Task: estimate the PBEsol result for NbAu4Ag (P4/mmm).
Answer: calculated band gap 0.00 eV

Q: What does PET-MAD-S 1.6 (machine-learned potential) give for Hf4CN2 (I-4m2)?
A: The E_form is -1.48 eV/atom.

Task: estimate the LDA result for CuIrAl4 (P4/mmm) (1 + 1 superlattice).
Answer: density of states within about 0.4 eV of the Fermi energy 0.406 states/eV per atom

Q: What does PET-OMAD-S (machine-learned potential) give for VWIr4 (P2/m) ((1+1) SL)?
A: The volume is 14.1 Å³ per atom.

Task: estimate the PET-OMAD-S (machine-learned potential) result for ordered Ta3Al0.5Ga0.5 (C2/m) ((2+2) SL).
Answer: compression modulus 176 GPa

Task: estimate the r²SCAN result for FeRuAlP (Pmm2) ((1+1) SL) (remark: doubtful).
Answer: E_form -0.26 eV/atom

Q: What does PBEsol give for Cd4MgHgSe4Te2 (Pmn21) (2 + 2 superlattice)?
A: The harmonic average of the effective mass of holes over crystal directions is 0.122 m_e.

Task: estimate the HSE06 result for FePtCo2Pd8 (Pm).
Answer: calculated band gap 0.00 eV

Task: estimate the PET-OMat-S (machine-learned potential) result for ReAuGa2 (Pmma).
Answer: VRH shear modulus G 31.13 GPa, E_Hill 86.54 GPa, VRH Poisson's ratio 0.390, longitudinal sound speed in the polycrystalline material 3.625 km/s, aggregate shear-wave velocity V_S 1.539 km/s and Debye temperature (elastic) 203.4 K

Task: estimate the LDA result for ScCo2AlGa (Cmmm) ((1+1) SL) (remark: doubtful: it includes the strain energy of another functional's geometry).
Answer: E_form -0.34 eV/atom

Q: What does r2SCAN-L give for MoAu3 (I4/mmm)?
A: The magnetic moment is 0.29 μ_B/atom.

Task: estimate the PBEsol result for ordered Hf0.5Zr0.5Ge2 (C2/m) ((2+2) SL).
Answer: volume 17.6 Å³ per atom

Q: What does PET-OMat-S (machine-learned potential) give for Nb2CoIrNi8 (P-4m2) (1 + 1 superlattice)?
A: The VRH shear modulus G is 109.2 GPa, the E_Hill is 281.1 GPa, the VRH Poisson's ratio is 0.287, the longitudinal sound speed in the polycrystalline material is 5.954 km/s, the aggregate shear-wave velocity V_S is 3.254 km/s and the Debye temperature (elastic) is 469.8 K.

Q: What does r²SCAN give for KAuAl2O4 (P-3m1) ((2+2) SL)?
A: The harmonic average of the effective mass of holes over crystal directions is 4.197 m_e.

Q: What does PBEsol give for ordered NdCd0.5Hg0.5 (P4/mmm) ((1+1) SL)?
A: The volume is 27.2 Å³ per atom.

Task: estimate the HSE06 result for NaAgCdSeS (P3m1) ((2+2) SL).
Answer: E_form -0.70 eV/atom